We ran PBEsol on HSE06 geometries on a N atom occupying an O lattice site in monoclinic ZrHfO4 in Pc (polar orthorhombic phase, Hf and Zr in alternate (001) planes, charge +2, spin 1/2, on the O site with 2 Hf and 1 Zr at a mean 2.11 Å, about C1 symmetry, nucleus: Zr with 6 O at 2.05 to 2.23 Å and 1 N at 2.22 Å, 2.22 Å from the atom with the most spin) (remark: the isotropic part lacks core polarization) and found that its ⁹¹Zr dipolar hyperfine term T (A∥ = a_iso + 2T) is -0.29 MHz.
When a missing O atom in monoclinic ZrO2 in P21/c (charge -1, spin 1/2, on the O site with 4 Zr at a mean 2.21 Å, about C1 symmetry, nucleus: Zr with 6 O at 2.10 to 2.29 Å, with the most spin) is calculated with DD-PBE0 on HSE06 geometries (remark: hardly checked against measurements for such a metal; the orbital term is left out, and may be large; the isotropic part lacks core polarization), the ⁹¹Zr dipolar hyperfine term T (A∥ = a_iso + 2T) is -8.45 MHz.
We ran HSE06 hybrid DFT on a Zr atom occupying a Si lattice site complexed with H at an interstitial site in α-quartz SiO2 (charge 0, spin 1/2, about C1 symmetry, nucleus: Zr with 4 O at 1.93 to 2.19 Å, part of the defect and with the most spin) (remark: hardly checked against measurements for such a metal; this charge is never the stable one; the orbital term is left out, and may be large; the isotropic part lacks core polarization) and found that its ⁹¹Zr dipolar hyperfine term T (A∥ = a_iso + 2T) is -12.4 MHz.
We ran HSE06 hybrid DFT on Zr on Al's site in alpha-Al2O3 in R-3c (charge 0, spin 1/2, about C1 symmetry, nucleus: Zr with 6 O at 1.99 to 2.19 Å, part of the defect and with the most spin) (remark: hardly checked against measurements for such a metal; the orbital term is left out, and may be large; the isotropic part lacks core polarization) and found that its ⁹¹Zr dipolar hyperfine term T (A∥ = a_iso + 2T) is 27.7 MHz.